Calculated properties

crystal  space group  case  functional  remark  result
Sn4CdHg3Se8  R3m  -  BEEF-vdW  -  energy relative to the composition-weighted average of SnHgSe2 and SnCdSe2 in their R3m forms 0.627 meV/atom
Sc2Ag3  I4/mmm  silver-site cadmium (next to 9 Ag and 5 Sc), sublattice concentration 1/15  optB88-vdW  doubtful: it includes the strain energy of another functional's geometry  energy of substitution 0.15 eV
Sc3CoGa3Sn2  P-62m  (10-10) surface, 12.0 Å film  r²SCAN  -  surface energy σ 0.91 J m-2
NaTiS2  -  (11-20) film, about 10 Å thick, with Li for the outermost Na  GGA-PBEsol  doubtful  spin polarization ratio near the Fermi energy -10.05 %
LiBa3Nb2O9  P-3m1  neutral lithium-on-niobium antisite, supercell size: 30 atoms, reference: pure elements  GGA-PBEsol  -  formation energy 12.19 eV
AuAg2  Immm  (100) face, thickness t = 8.5 Å  HSE  doubtful  work function Φ 4.23 eV
La3Ni4Ga2  C2/m  gallium-site cadmium, sublattice concentration 1/6  GGA-PBEsol  -  energy of substitution 1.08 eV
Rh4Pd  -  (001) film, ~14 Å slab cut parallel to {110} of the cubic parent structure, with Pt occupying the outermost Rh sites  HISS  -  theoretical band-gap energy 0.00 eV
Mg3VO4  Cmmm  Li substituting for Mg (site 1 of 2), 1 in 12  r²SCAN  -  lattice parameter a 5.981 Å; lattice constant b 8.474 Å; lattice constant c 2.955 Å; mean dopant–neighbour distance over the 6 closest atoms 2.142 Å; per-atom volume change ΔV/V0 -1.032 %
EuIrSn2  Cmcm  (001) face, thickness t = 3.7 Å  HISS  -  magnetic moment 1.92 μ_B/atom
EuCo2P2  I4/mmm  (100) face, thickness t = 7.6 Å  GGA-PBEsol  -  near-Fermi-level density of states (DOS, window half-width ≈ 0.2 eV) 1.209 states/eV per atom; spin polarization ratio near the Fermi energy 56.37 %; highest spin moment of any atom 6.697 μB
ZrNi5Al4  P4/mmm  (110) surface, 8.2 Å film  r²SCAN  -  surface energy σ 1.69 J m-2